Computed values

Q: What does r2SCAN give for Al1 Ga2 Ir2 Ni1 V3 (space group Amm2)?
A: The states at the Fermi level is 0.44 per eV per atom.

Q: What does r2SCAN give for B1 Ba1 Cu2 Se4 (space group I-42m)?
A: The states at the Fermi level is 0.60 per eV per atom.

Task: estimate the r2SCAN result for Ga2 Rh1 Y2 (space group C2/m).
Answer: states at the Fermi level 0.46 per eV per atom

Q: What does r2SCAN give for Ni4 Sn1 (space group Imma)?
A: The states at the Fermi level is 0.85 per eV per atom.